Compound  Space group  System  Method  Remark  Result
β-Ga2O3  C2/m  C on O's site next to a vacancy of O, charge 0, on the Ga site with 4 O at 1.84 to 1.87 Å, the O site with 3 Ga at 1.84 to 1.94 Å and the O site with 4 Ga at 1.87 to 2.07 Å  r²SCAN  such values missed their lab check, which had only other elements  Ga 2p XPS binding energy shift from the pristine host (initial-state approximation, one atom 2.3 Å away from the defect center) 0.89 eV; mean initial-state Ga 2p binding energy shift of 2 atoms at 2.5 Å from the defect centre, relative to the pristine crystal -0.23 eV; Ga 2p XPS binding energy shift from the pristine host (initial-state approximation, one atom 4.2 Å away from the defect center) -0.52 eV; Ga 2p XPS binding energy shift from the pristine host (initial-state approximation, one atom 4.5 Å away from the defect center) -0.53 eV; Ga 2p XPS binding energy shift from the pristine host (initial-state approximation, one atom 5.0 Å away from the defect center) 0.54 eV
wurtzite GaN  -  N-N pair (N_i–N_i), charge state 0  r²SCAN  such values missed their lab check, which had only other elements  Ga 2p XPS binding energy shift from the pristine host (initial-state approximation, one atom 3.3 Å away from the defect center) -0.03 eV; Ga 2p XPS binding energy shift from the pristine host (initial-state approximation, one atom 4.3 Å away from the defect center) -0.24 eV